With transition-state theory on rev-vdW-DF2//r2SCAN+rVV10 (no better than guessing on published processes), we obtain for the initial uptake of tricarbonyl(trimethylenemethane)ruthenium after the inhibitor 1,3-dimethylimidazol-2-ylidene (100 Pa; a layer with a one-molecule gap in each cell wherever it stays, which leaves SiO2 with none) on bare Ru(0001) vs. a-SiO2 (4.1 OH/nm²) (gas-phase precursor at a pressure of 10 Pa) (remark: this method missed its lab check on sticking probabilities; first steps on ideal surfaces, not a film's selectivity; one patch of a glass that a learned potential made; the limits are for a further step that takes 1 s or no time; the reference surface relaxed to a lower form; the slab has a lower form; this approach missed its lab check on selectivity; uptake on Ru(0001) is rough; uptake on SiO2 may be too high) a minimum log10 ratio of the uptake rate on Ru(0001) to that on SiO2 at 250 °C of -0.4, a minimum log10 ratio of the uptake rate on Ru(0001) to that on SiO2 at 350 °C of -0.3, a log10(uptake rate on Ru(0001) / uptake rate on SiO2) at 250 °C, upper limit of 1.9 and a log10(uptake rate on Ru(0001) / uptake rate on SiO2) at 350 °C, upper limit of 3.7.